[DFT (PBEsol)] tetragonal PbTiO3 [P4mm], -2% uniaxial strain along [100] (remark: without LO-TO splitting): top zone-centre optical mode = 716 cm⁻¹; vs lab value: unstrained PbTiO3 (tetragonal, P4mm): highest zone-centre phonon 794 cm⁻¹ (single crystal, A1(LO3) mode, Raman)